crystal	system	method	remark	result
gaseous TaH2F	name: fluorodihydridotantalum	ωB97M-V//ωB97X-D3(BJ)	not checked against measurements	IP_vert 8.20 eV; adiabatic ionization energy 7.89 eV; vertical electron affinity 0.52 eV
gaseous AlH2(NEt2)	name: (diethylamido)dihydridoaluminium	B2GP-PLYP-D3(BJ)//ωB97X-D3(BJ)	-	IP_vert 8.36 eV
gaseous ZnCl(NMe2)	name: chloro(dimethylamido)zinc	r²SCAN-D4//ωB97X-D3(BJ)	not checked against measurements	IP_vert 7.86 eV; adiabatic ionization energy 7.70 eV; EA_adiab 0.71 eV; anion vertical detachment energy 1.97 eV
gaseous B(OiPr)2	name: diisopropoxoboron	ωB97M-V//ωB97X-D3(BJ)	not checked against measurements	IP_vert 7.38 eV; adiabatic ionization energy 5.36 eV; vertical electron affinity 0.20 eV; EA_adiab 0.58 eV; anion vertical detachment energy 0.98 eV
gaseous In(allyl)3	name: tris(allyl)indium	ωB97M-V//ωB97X-D3(BJ)	not checked against measurements	IP_vert 7.84 eV; adiabatic ionization energy 7.02 eV; vertical electron affinity 0.10 eV; EA_adiab 0.99 eV; anion vertical detachment energy 1.58 eV
gaseous Zn(CH2Ph)Cl	name: (benzyl)chlorozinc	r²SCAN-D4//ωB97X-D3(BJ)	this method's mean absolute error is over its lab check's limit	IP_vert 8.32 eV
gaseous Ag(PF3)	name: (trifluorophosphine)silver	ωB97M-V//ωB97X-D3(BJ)	not checked against measurements	IP_vert 6.79 eV; adiabatic ionization energy 6.29 eV; vertical electron affinity 1.06 eV; EA_adiab 1.38 eV; anion vertical detachment energy 1.46 eV
gaseous Ta(O)H2	name: dihydridooxotantalum	ωB97M-V//ωB97X-D3(BJ)	not checked against measurements	IP_vert 8.52 eV; adiabatic ionization energy 8.18 eV